compound & symmetry & system & theory & V/N [A^3/atom] \\
\hline
monoclinic Mo4S6SeTe & Pm & at 8 GPa & PBE+D3(BJ) & 16.6 \\